1. tetragonal NiAgCu2 (I4/mmm, no. 139): WC mean density of states in a window of roughly ±0.2 eV centred on EF 0.477 states/eV per atom, average vF 5.285 10⁵ m/s
2. orthorhombic Cr5Co(100) surface (Cmmm, no. 65), 4.0 Å slab: PBEsol (remark: doubtful) mean density of states in a window of roughly ±0.2 eV centred on EF 1.302 states/eV per atom, spin polarization ratio near the Fermi energy 16.66 %, largest atomic spin magnetic moment 1.509 μ_B
3. tetragonal Zr2PdH2(100) surface (I4/mmm, no. 139), 6.3 Å slab: r2SCAN mean density of states in a window of roughly ±0.2 eV centred on EF 0.654 states/eV per atom
4. VPt4 (I4/m): r2SCAN mean density of states in a window of roughly ±0.2 eV centred on EF 1.147 states/eV per atom
5. δ-platinum dibismuthide: PBEsol (remark: doubtful) mean density of states in a window of roughly ±0.2 eV centred on EF 0.379 states/eV per atom
6. orthorhombic Ti6Ru5Ir(001) surface (Immm, no. 71), 19.4 Å slab: PBEsol mean density of states in a window of roughly ±0.2 eV centred on EF 0.511 states/eV per atom
7. Al2Cu, (010)-cut slab, thickness ≈ 8 Å, indexed as {110} in the underlying cubic cell: PBEsol (remark: doubtful) mean density of states in a window of roughly ±0.2 eV centred on EF 0.304 states/eV per atom
8. orthorhombic WPt3(100) surface (Pmmn, no. 59), 4.5 Å slab: optB88-vdW mean density of states in a window of roughly ±0.2 eV centred on EF 0.813 states/eV per atom
9. orthorhombic CaIrIn4(001) surface (Pmma, no. 51), 22.3 Å slab: PBEsol mean density of states in a window of roughly ±0.2 eV centred on EF 0.399 states/eV per atom
10. tetragonal Zr4TaC4(100) surface (I4/m, no. 87), 14.5 Å slab: r2SCAN mean density of states in a window of roughly ±0.2 eV centred on EF 0.457 states/eV per atom
11. tetragonal NbMoN(100) surface (P4/nmm, no. 129), 6.1 Å slab: TM mean density of states in a window of roughly ±0.2 eV centred on EF 0.652 states/eV per atom
12. tetragonal HoRu2Si2(100) surface (I4/mmm, no. 139), 4.1 Å slab: optPBE-vdW mean density of states in a window of roughly ±0.2 eV centred on EF 1.431 states/eV per atom, spin polarization ratio near the Fermi energy -38.92 %, largest atomic spin magnetic moment 3.489 μ_B
13. MgAu2AgAl2 (P-3m1), (10-10) surface, 7.8 Å film: N12 mean density of states in a window of roughly ±0.2 eV centred on EF 0.257 states/eV per atom
14. tetragonal Ca2MgCu4(101) surface (I4/mcm, no. 140), 6.0 Å slab: r2SCAN (remark: doubtful) mean density of states in a window of roughly ±0.2 eV centred on EF 0.374 states/eV per atom
15. monoclinic In3AlN2As2 (Cm, no. 8): r²SCAN+rVV10 mean density of states in a window of roughly ±0.2 eV centred on EF 0.120 states/eV per atom
16. orthorhombic LaRhGe2(001) surface (Cmcm, no. 63), 8.7 Å slab: r²SCAN+D3(BJ)-ATM mean density of states in a window of roughly ±0.2 eV centred on EF 0.598 states/eV per atom